TASK gives MnIr in Cmmm (remark: not the ground state) a magnetic moment of 1.66 Bohr magnetons per atom.

OFR2 gives NiCr4AgTe8 in F-43m, No. 216 a magnetic moment of 0.76 Bohr magnetons per atom.

r²SCAN+D3(BJ) predicts that Ga3Hg3S3Te2Se in P31m, No. 157 has a mean density of states in a window of roughly ±0.4 eV centred on EF of 0.210 states/eV per atom.

r²SCAN predicts that GaPtLaAg2 in I4mm, No. 107 (on the lattice of Mg2LaPtGa) has a mean density of states in a window of roughly ±0.2 eV centred on EF of 0.440 states/eV per atom, an intraband plasma frequency ωp (isotropic average) of 4.056 eV, a basal-plane Drude plasma energy ħω_p of 4.048 eV, a c-axis Drude plasma frequency of 4.073 eV, a ⟨ρλ⟩ (orientational average) of 19.41 10⁻¹⁶ Ω m² and a resistivity–mean free path product in the basal plane of 19.10 10⁻¹⁶ Ω m².

r²SCAN predicts that Y2Ir2Cu in Immm (-4.5% uniaxial strain along [010]) has a mean density of states in a window of roughly ±0.2 eV centred on EF of 0.651 states/eV per atom, an E(ε) − E(0) of 17.69 meV per atom and a stress along the uniaxial loading direction (positive for tension) of -6.469 GPa.

r²SCAN+SOC predicts that PdRuSc2 in P4/mmm, No. 123 has a volume of 17.0 Å³ per atom.

MACE-MPA-0 (machine-learned potential) gives NiIrSi2 in Pmc21, No. 26 a compression modulus of 178 GPa.

r²SCAN predicts that Ag2TeF6 in P-31m, No. 162 (remark: doubtful: it relaxed to a cell whose proportions differ from the given one's by over 8%; without LO-TO splitting) has a highest phonon wavenumber at q = 0 (without LO–TO splitting) of 493 cm^-1.

WC gives WC-type TaC in P-6m2, No. 187 a mean density of states in a window of roughly ±0.2 eV centred on EF of 0.831 states/eV per atom and an average electron speed at the Fermi level of 3.665 10⁵ m/s.

PBEsol+SOC gives Sr2MnO2Cl2 in I4/mmm (+1.6% uniaxial strain along [001]) a mean density of states in a window of roughly ±0.2 eV centred on EF of 0.303 states/eV per atom, a largest on-site spin moment of 4.073 μB and a maximum absolute m_orb over all atomic sites of 0.008 μB.

revTPSS gives CaTiPt2Ge in I-4m2 a ΔEf of -0.77 eV atom⁻¹.

LDA gives CdMg5S2Se4 in P1, No. 1 a hole effective mass (harmonic mean over directions) of 0.463 m_e.